DFT results

## tetragonal K2MgCl2Br2 (space group No. 139)
PET-OMat-S (machine-learned potential) results
Voigt–Reuss–Hill shear modulus: 9.59 GPa
VRH Young's modulus: 24.75 GPa
C11: 39.33 GPa
C12: 11.47 GPa
C13: 11.07 GPa
C33: 32.40 GPa

## triclinic Na4AuI2Cl (space group No. 2)
PET-MAD-S 1.6 (machine-learned potential) results
Voigt–Reuss–Hill shear modulus: 11.49 GPa
VRH Young's modulus: 29.01 GPa
isotropic Poisson ratio (VRH): 0.262
longitudinal wave speed cL in a polycrystal: 2.922 km s⁻¹
polycrystalline transverse sound velocity: 1.659 km s⁻¹
Debye temperature (elastic): 179.3 K

## monoclinic YS2 (yttrium disulfide) (space group No. 14)
PET-OMat-S (machine-learned potential) results
Voigt–Reuss–Hill shear modulus: 42.47 GPa
VRH Young's modulus: 107.6 GPa
isotropic Poisson ratio (VRH): 0.266
longitudinal wave speed cL in a polycrystal: 5.638 km s⁻¹
polycrystalline transverse sound velocity: 3.181 km s⁻¹
Debye temperature (elastic): 386.9 K

## CuNbMo14 (space group Cmmm)
MACE-MPA-0 (machine-learned potential) results
Voigt–Reuss–Hill shear modulus: 94.41 GPa
VRH Young's modulus: 254.7 GPa
isotropic Poisson ratio (VRH): 0.349
longitudinal wave speed cL in a polycrystal: 6.412 km s⁻¹
polycrystalline transverse sound velocity: 3.087 km s⁻¹
Debye temperature (elastic): 412.5 K

## CaBr2 (space group Pnma)
DFT-PBEsol results
Voigt–Reuss–Hill shear modulus: 6.46 GPa
VRH Young's modulus: 16.52 GPa
isotropic Poisson ratio (VRH): 0.278
longitudinal wave speed cL in a polycrystal: 2.499 km s⁻¹
polycrystalline transverse sound velocity: 1.386 km s⁻¹
Debye temperature (elastic): 143.5 K

## rhombohedral CdHg2Zn2S5 (cadmium mercury zinc sulfide) (space group No. 160)
DFT-PBEsol results
Voigt–Reuss–Hill shear modulus: 20.74 GPa
VRH Young's modulus: 56.25 GPa
C11: 88.74 GPa
C12: 49.74 GPa
C13: 48.03 GPa

## hexagonal LuIn3C3 (lutetium indium carbide) (space group No. 194)
DFT-PBEsol results
Voigt–Reuss–Hill shear modulus: 80.43 GPa
VRH Young's modulus: 198.4 GPa
C11: 266.0 GPa
C12: 96.51 GPa
C13: 57.66 GPa

## trigonal TeP2O6F2 (space group No. 147)
SevenNet-l3i5+D3(BJ) (machine-learned potential) results
Voigt–Reuss–Hill shear modulus: 16.60 GPa
VRH Young's modulus: 40.02 GPa
C11: 54.27 GPa
C12: 6.10 GPa
C13: 13.44 GPa
C33: 32.45 GPa

## Ag2HfTeO6 (space group Fm-3m)
PET-OMat-S+D3(BJ) (machine-learned potential) results
Voigt–Reuss–Hill shear modulus: 80.39 GPa
VRH Young's modulus: 209.8 GPa
C11: 355.6 GPa
C12: 90.93 GPa
C44: 56.90 GPa
isotropic Poisson ratio (VRH): 0.305

## Ca2ZrPt7P3 (space group I-4m2)
SevenNet-l3i5 (machine-learned potential) results
Voigt–Reuss–Hill shear modulus: 30.99 GPa
VRH Young's modulus: 86.95 GPa
C11: 180.9 GPa
C12: 124.8 GPa
C13: 131.1 GPa
C33: 215.7 GPa

## Cr2TiTa2C5 (space group R3m)
SevenNet-l3i5 (machine-learned potential) results
Voigt–Reuss–Hill shear modulus: 133.9 GPa
VRH Young's modulus: 343.7 GPa
C11: 443.3 GPa
C12: 174.2 GPa
C13: 186.0 GPa
C33: 400.8 GPa

## monoclinic LuSe2 (lutetium selenide) (space group No. 12)
DFT-PBEsol results
Voigt–Reuss–Hill shear modulus: 21.62 GPa
VRH Young's modulus: 55.21 GPa
isotropic Poisson ratio (VRH): 0.277
longitudinal wave speed cL in a polycrystal: 3.122 km s⁻¹
polycrystalline transverse sound velocity: 1.733 km s⁻¹

## monoclinic Ba2CN2Cl2 (space group No. 12)
DFT-PBEsol results
Voigt–Reuss–Hill shear modulus: 12.60 GPa
VRH Young's modulus: 34.23 GPa
isotropic Poisson ratio (VRH): 0.358
longitudinal wave speed cL in a polycrystal: 3.866 km s⁻¹
polycrystalline transverse sound velocity: 1.817 km s⁻¹

## Co3Pt2Pd2Ni (space group P-4m2)
EAM (force field) results
Voigt–Reuss–Hill shear modulus: 62.80 GPa
VRH Young's modulus: 171.9 GPa
C11: 280.4 GPa
C12: 186.5 GPa
C13: 196.8 GPa
C33: 241.8 GPa

## hexagonal K2ZrF6 (potassium hexafluorozirconate) (space group No. 189)
PET-OMat-S (machine-learned potential) results
Voigt–Reuss–Hill shear modulus: 23.66 GPa
VRH Young's modulus: 61.17 GPa
C11: 83.83 GPa
C12: 38.21 GPa
C13: 20.05 GPa
C33: 118.9 GPa

## tetragonal Pb3AsClBr2 (space group No. 123)
PET-OMat-S (machine-learned potential) results
Voigt–Reuss–Hill shear modulus: 13.05 GPa
VRH Young's modulus: 34.64 GPa
C11: 70.15 GPa
C12: 17.04 GPa
C13: 13.57 GPa
C33: 72.26 GPa

## tetragonal Hf2MoGe2 (hafnium molybdenum germanide) (space group No. 127)
PET-OMat-S (machine-learned potential) results
Voigt–Reuss–Hill shear modulus: 95.55 GPa
VRH Young's modulus: 238.2 GPa
C11: 279.7 GPa
C12: 127.0 GPa
C13: 92.58 GPa
C33: 236.9 GPa

## Ba2Ag2ZnO2Te2 (space group I4/mmm)
SevenNet-0+D3(BJ) (machine-learned potential) results
Voigt–Reuss–Hill shear modulus: 22.17 GPa
VRH Young's modulus: 58.85 GPa
C11: 86.58 GPa
C12: 58.93 GPa
C13: 43.26 GPa
C33: 63.03 GPa

## orthorhombic GaAl4PAs4 (space group No. 44)
PET-OMAD-S (machine-learned potential) results
Voigt–Reuss–Hill shear modulus: 36.91 GPa
VRH Young's modulus: 93.99 GPa
isotropic Poisson ratio (VRH): 0.273
HV (empirical estimate): 5.573 GPa
longitudinal wave speed cL in a polycrystal: 5.595 km s⁻¹
polycrystalline transverse sound velocity: 3.125 km s⁻¹

## monoclinic La2Hf2O7 (lanthanum hafnate) (space group No. 12)
DFT-PBEsol results
Voigt–Reuss–Hill shear modulus: 24.74 GPa
VRH Young's modulus: 68.95 GPa
isotropic Poisson ratio (VRH): 0.393
longitudinal wave speed cL in a polycrystal: 4.699 km s⁻¹
polycrystalline transverse sound velocity: 1.970 km s⁻¹

## rhombohedral PtIr2Ge4 (platinum iridium germanide) (space group No. 166)
MACE-MPA-0 (machine-learned potential) results
Voigt–Reuss–Hill shear modulus: 38.05 GPa
VRH Young's modulus: 105.3 GPa
C11: 169.6 GPa
C12: 130.6 GPa
C13: 121.7 GPa
C33: 322.2 GPa

## LaMg5 (space group F-43m)
PET-OMAD-S (machine-learned potential) results
Voigt–Reuss–Hill shear modulus: 8.27 GPa
VRH Young's modulus: 22.92 GPa
C11: 36.83 GPa
C12: 31.76 GPa
C44: 17.23 GPa
isotropic Poisson ratio (VRH): 0.386

## cubic intermetallic VNi7 (space group No. 225)
MACE-MPA-0 (machine-learned potential) results
Voigt–Reuss–Hill shear modulus: 98.27 GPa
VRH Young's modulus: 256.1 GPa
C11: 299.1 GPa
C12: 175.9 GPa
C44: 134.4 GPa
isotropic Poisson ratio (VRH): 0.303

## Tl2YBiS4 (space group P2/m), on the lattice of K2YBiS4
PET-OMAD-S (machine-learned potential) results
Voigt–Reuss–Hill shear modulus: 24.63 GPa
VRH Young's modulus: 62.71 GPa
isotropic Poisson ratio (VRH): 0.273
longitudinal wave speed cL in a polycrystal: 3.426 km s⁻¹
polycrystalline transverse sound velocity: 1.914 km s⁻¹
Debye temperature (elastic): 214.8 K

## LiSr2AgO4 (space group P4/mmm)
vdW-DF-C09 results
Voigt–Reuss–Hill shear modulus: 55.43 GPa
VRH Young's modulus: 139.5 GPa
C11: 238.6 GPa
C12: 50.20 GPa
C13: 33.47 GPa

## rhombohedral MnCr2TiSe6 (manganese chromium titanium selenide) (space group No. 146)
PET-OMat-S (machine-learned potential) results
Voigt–Reuss–Hill shear modulus: 31.58 GPa
VRH Young's modulus: 80.88 GPa
C11: 96.81 GPa
C12: 42.16 GPa
C13: 43.37 GPa
C33: 102.0 GPa

## orthorhombic HfZr2Pt4Ge2Si2 (space group No. 71)
PET-OMat-S (machine-learned potential) results
Voigt–Reuss–Hill shear modulus: 69.19 GPa
VRH Young's modulus: 183.4 GPa
isotropic Poisson ratio (VRH): 0.325
longitudinal wave speed cL in a polycrystal: 4.711 km s⁻¹
polycrystalline transverse sound velocity: 2.397 km s⁻¹
Debye temperature (elastic): 312.1 K

## tetragonal Co2Ni2GeSi (space group No. 99), at the lattice parameters of Pt2Ni2GeSi
MACE-MPA-0 (machine-learned potential) results
Voigt–Reuss–Hill shear modulus: 38.77 GPa
VRH Young's modulus: 100.8 GPa
C11: 105.5 GPa
C12: 71.97 GPa
C13: 59.14 GPa
C33: 175.3 GPa

## orthorhombic Ca4Ir2RuPtN4 (space group No. 69)
PET-OMat-S (machine-learned potential) results
Voigt–Reuss–Hill shear modulus: 53.40 GPa
VRH Young's modulus: 136.5 GPa
isotropic Poisson ratio (VRH): 0.278
longitudinal wave speed cL in a polycrystal: 4.841 km s⁻¹
polycrystalline transverse sound velocity: 2.685 km s⁻¹
Debye temperature (elastic): 348.0 K

## cubic Mn4Rh4CuIr3Si4 (space group No. 215)
MACE-MPA-0 (machine-learned potential) results
Voigt–Reuss–Hill shear modulus: 34.33 GPa
VRH Young's modulus: 97.68 GPa
C11: 238.0 GPa
C12: 196.7 GPa
C44: 48.29 GPa
isotropic Poisson ratio (VRH): 0.423

## tetragonal intermetallic Hf5Mo2 (space group No. 139)
SevenNet-l3i5 (machine-learned potential) results
Voigt–Reuss–Hill shear modulus: 23.21 GPa
VRH Young's modulus: 65.51 GPa
C11: 171.8 GPa
C12: 105.1 GPa
C13: 107.1 GPa
C33: 134.3 GPa

## trigonal Hf6N6TeS2 (space group No. 162)
DFT-PBEsol results
Voigt–Reuss–Hill shear modulus: 83.07 GPa
VRH Young's modulus: 213.8 GPa
C11: 284.5 GPa
C12: 145.5 GPa
C13: 95.83 GPa